the gas-phase dissociative ionization e⁻ + BH(NMe2) → B(NMe2)⁺ + H + 2 e⁻ was studied in B2GP-PLYP-D3(BJ)//ωB97X-D3(BJ) (remark: not checked against measurements), where its reaction threshold energy from thermochemistry at 0 K equals 11.22 eV.